When an O vacancy with added N near the interface of orthorhombic Hf0.5Zr0.5O2(100) on amorphous SiO2 (0.7 Å into the orthorhombic Hf0.5Zr0.5O2 from interface 1) is calculated with HSE06 (remark: one site in one model; a metastable level; includes a wider rearrangement of the stack; this method missed its lab check), the transition level above valence band of orthorhombic Hf0.5Zr0.5O2 (+3/+2) is 2.54 eV, the transition level above valence band of orthorhombic Hf0.5Zr0.5O2 (+2/+1) is 2.37 eV and the transition level above valence band of orthorhombic Hf0.5Zr0.5O2 (+1/0) is 2.91 eV.